orthorhombic Co₄Ni₃Pt (Pmm2), (010) plane strained biaxially by +1%
functional: DFT (PBEsol)
mean density of states in a window of roughly ±0.2 eV centred on EF: 1.155 states/eV per atom
spin polarization near the Fermi level: -70.49 %
maximum local spin moment: 1.758 μ_B
ΔE vs. the undeformed cell: 2.075 meV per atom
direction-averaged in-plane stress σip (positive for tension): 2.766 GPa

BNb₂S MAX phase, lattice parameters set to Nb₂SC values
functional: DFT (PBEsol)
mean density of states in a window of roughly ±0.2 eV centred on EF: 0.359 states/eV per atom

Fe6GaGe2 (P-62m)
functional: rMGGAC
mean density of states in a window of roughly ±0.2 eV centred on EF: 0.657 states/eV per atom
spin polarization near the Fermi level: -68.58 %
maximum local spin moment: 2.647 μ_B

tetragonal Ba₂NiP₂ (I4/mmm), at 1 GPa
functional: r2SCAN meta-GGA
remark: doubtful: the average over energy may be far from the value at the Fermi level itself, and can even change the other way
mean density of states in a window of roughly ±0.2 eV centred on EF: 0.274 states/eV per atom

rhombohedral Co₂Ni₂Pt₃ (R3m)
functional: DFT (PBEsol)
mean density of states in a window of roughly ±0.2 eV centred on EF: 1.169 states/eV per atom
spin polarization near the Fermi level: -64.87 %
maximum local spin moment: 1.939 μ_B

triclinic Ge₅SiV₂W (P1), ε_[010] = -2.4%, uniaxial
functional: DFT (PBEsol)
mean density of states in a window of roughly ±0.2 eV centred on EF: 0.510 states/eV per atom
ΔE vs. the undeformed cell: 7.815 meV per atom
uniaxial normal stress (compression negative): -7.407 GPa

hexagonal SSeSnZn (P6₃mc), lattice parameters set to HgZnSSe values
functional: DFT-LDA
mean density of states in a window of roughly ±0.2 eV centred on EF: 0.054 states/eV per atom

trigonal Ag₃Al₂NbNi₂ (P3m1)
functional: MS-B86bl
mean density of states in a window of roughly ±0.2 eV centred on EF: 0.506 states/eV per atom

orthorhombic Fe₂OY (Imma), ε_[010] = -1%, uniaxial
functional: DFT (PBEsol)
mean density of states in a window of roughly ±0.2 eV centred on EF: 0.535 states/eV per atom
spin polarization near the Fermi level: -44.12 %
maximum local spin moment: 0.965 μ_B
uniaxial normal stress (compression negative): -4.174 GPa

Zr2Nb3Cr (R-3m)
functional: DFT (PBEsol)
mean density of states in a window of roughly ±0.2 eV centred on EF: 1.539 states/eV per atom

tetragonal La₂Sn₃Zn₅ (P4̄m2)
functional: WC
mean density of states in a window of roughly ±0.2 eV centred on EF: 0.287 states/eV per atom

orthorhombic Pt₂ScSn (Cmcm)
functional: HSE06 hybrid DFT
remark: doubtful
mean density of states in a window of roughly ±0.2 eV centred on EF: 0.246 states/eV per atom

Zr2VCr2N5 (R3m), on the lattice of Ti2VCr2N5
functional: DFT (PBEsol)
mean density of states in a window of roughly ±0.2 eV centred on EF: 0.440 states/eV per atom
spin polarization near the Fermi level: 1.39 %
maximum local spin moment: 1.948 μ_B

hexagonal manganese telluride (P6₃/mmc), (0001) plane strained biaxially by +1%
functional: DFT (PBEsol)
remark: doubtful
mean density of states in a window of roughly ±0.2 eV centred on EF: 0.383 states/eV per atom

MnCo3Pd (Imm2), -3.6% biaxial strain in the (010) plane
functional: r2SCAN meta-GGA
mean density of states in a window of roughly ±0.2 eV centred on EF: 0.780 states/eV per atom
spin polarization near the Fermi level: -55.92 %
maximum local spin moment: 3.228 μ_B

CrTiSiC3 (P3m1)
functional: r2SCAN meta-GGA
mean density of states in a window of roughly ±0.2 eV centred on EF: 0.199 states/eV per atom
spin polarization near the Fermi level: 92.38 %
GH: 44.43 GPa
VRH-averaged elastic modulus E: 123.6 GPa
single-crystal elastic constant C11: 339.7 GPa
single-crystal elastic constant C12: 131.0 GPa